* aqueous acid–base equilibrium [TaF(OH)4(H2O)] ⇌ H⁺ + [TaF(OH)5]⁻: DLPNO-CCSD(T)/CBS//B3LYP-D4 plus ωB97M-V/SMD solvation with no outer waters and a literature proton hydration energy (remark: the same calculation in ωB97M-V/SMD missed its lab check; the method's mean absolute error on like measurements is 4.4 log units) pKa at 25 °C 5.7
* aqueous-phase deprotonation [Fe(C2H5NO2)(OH)(H2O)4]²⁺ → [Fe(C2H4NO2)(OH)(H2O)3]⁺ + H⁺ + H2O, ligand, in any protonation state: glycinate: r²SCAN-D4/SMD//B3LYP-D4 with no outer waters and a literature proton hydration energy (remark: the same calculation in ωB97M-V/SMD missed its lab check; the method's mean absolute error on like measurements is 4.0 log units) pKa at 25 °C 1.2
* [VCl(H2O)5]²⁺(aq) ⇌ [VCl(OH)(H2O)4]⁺(aq) + H⁺(aq): ωB97M-V/C-PCM//B3LYP-D4 with no outer waters and a literature proton hydration energy (remark: the same calculation in ωB97M-V/SMD missed its lab check) pKa at 25 °C -9.0
* aqueous equilibrium C6H21N4³⁺ ⇌ C6H20N4²⁺ + H⁺, ligand, in any protonation state: triethylenetetramine: ωB97M-V/SMD//B3LYP-D4 with 12 explicit outer waters plus a DLPNO-CCSD(T) correction found without them (remark: the method's mean absolute error on like measurements is 1.0 log units) pKa at 25 °C 8.9
* dissociation equilibrium [ZrCl(OH)(H2O)6]²⁺ ⇄ H⁺ + [ZrCl(OH)2(H2O)3]⁺ + 2 H2O in aqueous medium: LC-ωPBE-D3(BJ)/SMD//B3LYP-D4 with no outer waters and a literature proton hydration energy (remark: the same calculation in ωB97M-V/SMD missed its lab check; the method's mean absolute error on like measurements is 4.1 log units) pKa at 25 °C -5.6
* acid ionization reaction C4H3O4⁻(aq) ⇌ H⁺(aq) + C4H2O4²⁻(aq), ligand, in any protonation state: maleate: DLPNO-CCSD(T)/CBS//B3LYP-D4 plus ωB97M-V/SMD solvation with no outer waters and a literature proton hydration energy (remark: the same calculation in ωB97M-V/SMD missed its lab check; the method's mean absolute error on like measurements is 3.2 log units) pKa at 25 °C 8.8
* aqueous equilibrium [Ce(NH3)(H2O)8]³⁺ ⇌ [Ce(NH3)(OH)(H2O)6]²⁺ + H2O + H⁺: PBE0-D3(BJ)/SMD//B3LYP-D4 with 12 explicit outer waters (remark: the same calculation in ωB97M-V/SMD missed its lab check; the method's mean absolute error on like measurements is 2.2 log units) pKa at 25 °C 6.8
* aqueous-phase deprotonation [Cu(NH3)3(H2O)2]²⁺ → [Cu(NH3)3(OH)]⁺ + H⁺ + H2O: r²SCAN-D4/SMD//B3LYP-D4 with no outer waters and a literature proton hydration energy (remark: the same calculation in ωB97M-V/SMD missed its lab check; the method's mean absolute error on like measurements is 4.0 log units) pKa at 25 °C 7.5